crystal; symmetry; method; remark; formation energy from the elements [eV/atom]
Mo2RhS2Se4; P3m1; HSE06; doubtful: it includes the strain energy of another functional's geometry; -0.48